calcium tantalum oxide (Ca4Ta6O19) (space group I23, cubic), temperature: 300 by PET-OMAD, anharmonic (SCPH), on a structure that the potential relaxed and DFT didn't -> MLIP-based SCPH lowest static phonon frequency of the superlattice at 300 K 30 cm^-1, static frequency of the softest cell-doubling mode at 300 K (SCPH, machine-learned potential) 30 cm^-1, lowest static optical phonon frequency at Γ, if that mode is polar (SCPH, ML potential, 300 K) 47 cm^-1, lattice anharmonicity σ for thermal plus zero-point displacements at 300 K by SCPH with a machine-learning force field 0.26, MLIP-based SCPH lattice vibrational free energy at 300 K 32.8 meV atom⁻¹, minimum T with no imaginary phonon modes (SCPH + MLIP) 0.0 K